According to r2SCAN, the F-N pair (Fᵢ–N_O) in m-HfO₂ (remark: N_O–F_i(+3) can rearrange into a lower defect; the host may rearrange around N_O–F_i(+3); N_O–F_i can rearrange into a lower defect; F_i can rearrange into a lower defect) has an association energy ((N_O–Fᵢ)••• formed from N_O•••• + Fᵢ′, > 0 is attractive) of 2.38 eV.